Task: estimate the DFT-r2SCAN result for a Be-on-Mg substitution (site 3 of 3) in Mg$_5$P$_8$ (C2/m) (1 in 20).
Answer: substitutional energy 2.07 eV

Q: What does DFT-HSE06 give for tricobalt tetraselenide (I4$_1$/amd) (remark: doubtful: the cells may be in different spin or electronic states, so their differences needn't come from the stated change)?
A: The electronic density of states near the Fermi level (within about 0.4 eV) is 0.574 states/eV per atom.

Task: estimate the DFT-HSE06 result for the (001) facet of trirutile WV$_2$O$_6$ (4.3 Å film) (remark: doubtful).
Answer: CBM depth below vacuum 2.92 eV

Q: What does DFT-HSE06 give for a neutral Al vacancy (next to 2 As and 2 P) in InAl2P2As (Cm) (36-atom cell) (remark: doubtful: the moment doesn't fit the electron count, so bands are partly filled on this k-mesh)?
A: The theoretical max. energy gap near E$_F$ is 1.075 eV, the theoretical energy gap between occupied and unoccupied states is 0.000 eV, the cell spin magnetic moment is 2 μ_B and the largest atomic spin magnetic moment is 0.306 μ_B.

Task: estimate the DFT-r2SCAN result for Sn$_5$Ge$_7$ (Cm).
Answer: electronic density of states near the Fermi level (within about 0.4 eV) 0.063 states/eV per atom

Task: estimate the DFT-r2SCAN result for the (11$\bar{2}$0) facet of CrV$_2$MoN$_4$ (P3m1) (6.8 Å film).
Answer: specific surface energy 2.87 J/m²

Task: estimate the MACE-MPA-0 (machine-learned potential) result for the (010) facet of ZrInSb$_2$ (Amm2) (4.0 Å film).
Answer: specific surface energy 0.60 J/m²

Q: What does DFT-PBEsol give for a P-on-Ge substitution (next to 4 Si) in Sn$_2$Si$_5$C$_4$Ge$_3$ (Cm) (16.7% P)?
A: The electronic density of states near the Fermi level (within about 0.4 eV) is 0.200 states/eV per atom.

Q: What does DFT (LDA) give for PdPt$_3$Si$_4$ (Pm)?
A: The theoretical E$_g$ is 0.00 eV.

Task: estimate the rev-vdW-DF2 result for a Si-on-Sn substitution in tetragonal stannous oxide (1 in 16).
Answer: electronic density of states near the Fermi level (within about 0.4 eV) 0.077 states/eV per atom

Task: estimate the MACE-MPA-0 (machine-learned potential) result for Hg$_2$Zn$_2$S$_3$Se (Cm).
Answer: formation energy per atom -0.45 eV/atom

Task: estimate the DFT-HSE06 result for a neutral Ga monovacancy in BaZnGa (P6$_3$/mmc) (24-atom cell, from the pure elements) (remark: doubtful: it includes the strain energy of another functional's geometry).
Answer: defect formation energy 1.00 eV

Q: What does DFT-r2SCAN give for the (11$\bar{2}$0) facet of NaYTl$_2$Cl$_6$ (R$\bar{3}$) (7.5 Å film)?
A: The specific surface energy is 0.28 J/m².

Q: What does DFT-HSE06 give for Hf substituting for Nb in TaNb2Mo5 (I4/mmm) (1 in 8)?
A: The substitutional energy is 0.56 eV.

Q: What does rev-vdW-DF2 give for a 2D form of yttrium(III) iodide (R$\bar{3}$) (1 layer)?
A: The CBM depth below vacuum is 3.75 eV.

Task: estimate the PET-OMat-S (machine-learned potential) result for CrFe$_5$Ni$_6$ (C2/m).
Answer: G$_{Hill}$ 89.82 GPa, isotropic Young's modulus in the Voigt–Reuss–Hill (VRH) scheme 228.2 GPa, ν$_H$ 0.270, longitudinal acoustic velocity (polycrystalline average) 5.812 km s⁻¹, isotropic aggregate V$_S$ 3.262 km s⁻¹ and Debye temperature (elastic) 483.0 K